First-principles data

Crystal; Space group; Theory; Result
Li3CmAs2; No. 164; r²SCAN; "imaginary part of the dielectric constant due to interband transitions at 0.5 eV 0.08; imaginary part of the dielectric constant due to interband transitions at 0.75 eV 0.03; imaginary part of the dielectric constant due to interband transitions at 1 eV 1.2; imaginary part of the dielectric constant due to interband transitions at 1.25 eV 4.0; imaginary part of the dielectric constant due to interband transitions at 1.5 eV 5.6; imaginary part of the dielectric constant due to interband transitions at 2 eV 9.9"
Pt-Bi compound PtBi5; No. 8; r²SCAN+rVV10; "imaginary part of the dielectric constant due to interband transitions at 0.5 eV 90; imaginary part of the dielectric constant due to interband transitions at 0.75 eV 84; imaginary part of the dielectric constant due to interband transitions at 1 eV 67; imaginary part of the dielectric constant due to interband transitions at 1.25 eV 53; imaginary part of the dielectric constant due to interband transitions at 1.5 eV 42; imaginary part of the dielectric constant due to interband transitions at 2 eV 33"
yttrium gold telluride (Y4AuTe3); No. 65; r²SCAN+rVV10; "imaginary part of the dielectric constant due to interband transitions at 0.5 eV 31; imaginary part of the dielectric constant due to interband transitions at 0.75 eV 25; imaginary part of the dielectric constant due to interband transitions at 1 eV 17; imaginary part of the dielectric constant due to interband transitions at 1.25 eV 11; imaginary part of the dielectric constant due to interband transitions at 1.5 eV 8.9; imaginary part of the dielectric constant due to interband transitions at 2 eV 7.5"
gadolinium cobalt silicide (Gd2CoSi2); No. 12; r²SCAN; "imaginary part of the dielectric constant due to interband transitions at 0.5 eV 26; imaginary part of the dielectric constant due to interband transitions at 0.75 eV 27; imaginary part of the dielectric constant due to interband transitions at 1 eV 24; imaginary part of the dielectric constant due to interband transitions at 1.25 eV 21; imaginary part of the dielectric constant due to interband transitions at 1.5 eV 19; imaginary part of the dielectric constant due to interband transitions at 2 eV 16"
Sc-Au-In compound ScAu2In2; No. 59; r²SCAN; "imaginary part of the dielectric constant due to interband transitions at 3 eV 14; imaginary part of the dielectric constant due to interband transitions at 5 eV 5.0"
Hf2Ru3Sn; P4/mmm; r²SCAN; "imaginary part of the dielectric constant due to interband transitions at 0.5 eV 19; imaginary part of the dielectric constant due to interband transitions at 0.75 eV 19; imaginary part of the dielectric constant due to interband transitions at 1 eV 23; imaginary part of the dielectric constant due to interband transitions at 1.25 eV 25; imaginary part of the dielectric constant due to interband transitions at 1.5 eV 24; imaginary part of the dielectric constant due to interband transitions at 2 eV 18"
magnesium tin telluride (MgSn3Te4); No. 123; r²SCAN+rVV10; "imaginary part of the dielectric constant due to interband transitions at 0.5 eV 6.5; imaginary part of the dielectric constant due to interband transitions at 0.75 eV 16; imaginary part of the dielectric constant due to interband transitions at 1 eV 28; imaginary part of the dielectric constant due to interband transitions at 1.25 eV 41; imaginary part of the dielectric constant due to interband transitions at 1.5 eV 53; imaginary part of the dielectric constant due to interband transitions at 2 eV 33"
Ti2WFe; P4/mmm; r²SCAN; "imaginary part of the dielectric constant due to interband transitions at 0.5 eV 95; imaginary part of the dielectric constant due to interband transitions at 0.75 eV 63; imaginary part of the dielectric constant due to interband transitions at 1 eV 48; imaginary part of the dielectric constant due to interband transitions at 1.25 eV 32; imaginary part of the dielectric constant due to interband transitions at 1.5 eV 26; imaginary part of the dielectric constant due to interband transitions at 2 eV 18"